With HSE06 ΔSCF on r2SCAN+rVV10 geometries, we obtain for an In atom (in C2H6In; bonded to 2 C, and to P and In of the surface) of reacted InMe3 (split into C2H6In (on In and P) and CH3 (on P)) on bare InP(110) surface (θ = 0.68 nm⁻²) (remark: its lab check passed, but had no case like this; other products may be lower) a core-level In 3d5/2 binding-energy shift (relative to the substrate's own line) of -0.76 eV.

Calculations on a surface In atom (bonded to 5 O, and to O of the adsorbate; 1.2 Å below the adsorbate-free surface's top heavy atom; In-O 2.10 to 2.34 Å, In-adsorbate O 2.33 Å) beside intact adsorbed HCOOH on bixbyite-phase In₂O₃(111) after hydroxylation, with 3.4 OH/nm² in bridging positions (θ = 0.56 nm⁻²) with r2SCAN ΔSCF on r2SCAN+rVV10 geometries (remark: at best metastable, as a reacted form is lower) yield a core-level In 3d5/2 binding-energy shift (relative to the substrate's own line) of 0.15 eV, an initial-state part of the In 3d5/2 shift (relative to the substrate's own line) of 0.00 eV and a final-state (screening) part of the In 3d5/2 shift (relative to the substrate's own line) of 0.15 eV.